{"compound": "SbOF3", "space_group": "P21/m", "method": "r2SCAN+rVV10", "net magnetic moment μ [μB/atom]": 0.00}